Calculated properties

## monoclinic W4SnS10 in No. 8, freestanding sheet, 1 layer
GAM results
CBM depth below vacuum: 5.3 eV

## ZnS in P3m1, Hf substituting for Zn (site 2 of 8), 1 in 24
DFT (PBEsol) results
remark: doubtful: the moment doesn't fit the electron count, so bands are partly filled on this k-mesh
total spin magnetic moment of the cell: 1.875 Bohr magnetons
largest local magnetic moment (spin contribution): 0.646 Bohr magnetons

## Sc2Mn3Ge in P63/mmc, (10-10) surface, 8.5 Å film
DFT (PBEsol) results
specific surface energy: 2.2 J m-2

## Cu2ZnSnSe4 in I-42m, Rh substituting for Sn, 1 in 4
HSE06 hybrid DFT results
calculated max. energy gap near E_F: 0.389 eV
calculated HOMO-LUMO gap: 0.000 eV
expt.: undoped Cu2ZnSnSe4 (I-4): band gap 1.0 eV (direct)

## monoclinic KBiSSe in No. 8
r²SCAN0 results
calculated band-gap energy: 2.8 eV

## cubic lead diselenide (PbSe2) in No. 205, (110)-oriented surface, 7.6 Å film
HSE06 hybrid DFT results
E_vac − E_F: 5.0 eV

## trigonal GaAlAs2 in No. 156, V_Al^0 (site 2 of 3), 36-atom cell, from the pure elements
SevenNet-0 (machine-learned potential) results
E_f: 2.6 eV

## rhombohedral Mn3Fe4 in No. 146, Ru_Fe (site 2 of 2), 1 in 20
DFT (PBEsol) results
remark: doubtful: the cells may differ in a second way, such as a distortion that only some of them made, so their differences needn't come from the stated change
substitution energy E_sub: 0.4 eV

## cubic Y4Bi3 in No. 220, Sb_Bi, 1 in 12
r2SCAN meta-GGA results
substitution energy E_sub: -0.6 eV

## tetragonal CaMnSb2 in No. 129
r2SCAN meta-GGA results
remark: not the ground state; doubtful: it includes the strain energy of another functional's geometry
formation energy per atom: -0.6 eV/atom

## trigonal Sn3Br2I4 in No. 164, Li_i^0, 36-atom cell, from the pure elements
rVV10 results
E_f: -0.6 eV

## Ba2Au4AlGe3 in P-4m2, Sr substituting for Ba, 12.5% Sr
HSE06 hybrid DFT results
electronic density of states near the Fermi level (within about 0.4 eV): 0.367 states/eV per atom